DFT results

With optPBE-vdW, we obtain for Al₄Cu₂NiRh in Immm, No. 71 (remark: doubtful: it includes the strain energy of another functional's geometry) a ΔHf of -0.52 eV atom⁻¹.
Calculations on GaB₄As₃PSb in P1, No. 1 (at 6 GPa) with BLYP+D3(BJ) (remark: doubtful) yield a conduction-band effective mass of 0.31 m_0.